compound, symmetry, functional, volume [Å³/atom]
rubidium tin bismuth phosphide (Rb2Sn2BiP), P3m1, r²SCAN+rVV10, 35
Cs2Hg2GeI4, I4/mmm, r²SCAN+rVV10, 38